Nb2TiS4 (#12)
functional: r2SCAN meta-GGA
calculated band gap: 0.0 eV